Computed values

formula, space group, case, theory, remark, ⁸⁹Y principal hyperfine coupling constant (smallest in magnitude) [MHz], yttrium-89 principal hyperfine coupling of intermediate magnitude [MHz], largest-magnitude principal component of A(⁸⁹Y) [MHz]
orthorhombic HfO2 (hafnium oxide), Pca21, "Al replacing Hf complexed with Y replacing Hf, charge -1, spin 1/2, about C1 symmetry, nucleus: Y with 7 O at 2.13 to 2.56 Å, part of the defect, 2.56 Å from the atom with the most spin", HSE, this charge is never the stable one; the electron may be partly the host's own; the isotropic part lacks core polarization, 0.64, 0.68, -2.54
wurtzite AlN, P63mc, "Ti on Al's site next to Y on Al's site, charge -1, spin 1, about Cs symmetry, nucleus: Y with 5 N at 2.12 to 2.80 Å, part of the defect, 3.11 Å from the atom with the most spin", HSE, hardly checked against measurements for such a metal; the isotropic part lacks core polarization, 0.48, 1.51, 2.06
cubic Y2O3, Ia-3, "N on O's site next to a vacancy of Y, charge 0, spin 1, on the Y site with 6 O at a mean 2.28 Å, about C1 symmetry, nucleus: Y with 6 O at 2.18 to 2.63 Å, 3.42 Å from the atom with the most spin, mean of 2 alike", HSE, the isotropic part lacks core polarization, -2.71, -2.74, -4.31